First-principles data

Compound, Space group, Functional, Energy of formation [eV/atom]
Cu1 N6 O12 Pb1 Tl2, Fmmm, r2SCAN+U, -0.5